Within HSE06 on r2SCAN geometries, a Zn atom (neighbours O at 1.86, 1.87, 2.13 and 2.16 Å; nearest metal In at 2.87 Å; 2.88 Å from the defect) at an O vacancy holding two H (charge +1; as two H on metals; the missing O was bonded to 1 Ga and 2 Zn; nearest metals Zn at 1.7 Å, Zn at 2.6 Å, Ga at 3.5 Å, Zn at 3.5 Å and Zn at 3.5 Å) in InGaZnO4 in the amorphous state (remark: a learned potential made the glass; the isotropic part lacks core polarization; this form is never the stable one in HSE06) is found to have a ⁶⁷Zn isotropic hf coupling of -3.8 MHz, a ⁶⁷Zn hyperfine coupling A_xx (smallest-magnitude principal value) of -3.1 MHz, a principal value of A(⁶⁷Zn) with the second-largest magnitude of -3.7 MHz and a principal ⁶⁷Zn hyperfine coupling constant of largest magnitude of -4.6 MHz.